Simulation summary

HfZrO4 in P-1, Ag_Zr center, chemically ordered alloy
functional: r2SCAN meta-GGA
net atomic charge of Ag from Bader analysis, defect charge state +1: 1.24 e
net atomic charge of Ag from Bader analysis, defect charge state -1: 1.24 e
net atomic charge of Ag from Bader analysis, defect charge state -2: 1.03 e
net atomic charge of Ag from Bader analysis, defect charge state -3: 0.69 e